First-principles data

orthorhombic LaO₆Sc₂Y (Pmn2₁, no. 31) was studied in MACE-MPA-0 (machine-learned potential), where its bulk modulus K equals 155 GPa.

Within MACE-MPA-0 (machine-learned potential), SrMgZn (P4/nmm) is found to have a bulk modulus K of 27 GPa.

rhombohedral AuCs₃Rb₂Sb₂ (R3̄m, no. 166) was studied in PET-OMAD-S (machine-learned potential), where its bulk modulus K equals 15 GPa.

tetragonal BeCuGaSe₄Zn (I4̄, no. 82) was studied in PET-OMAD-S (machine-learned potential), where its bulk modulus K equals 68 GPa.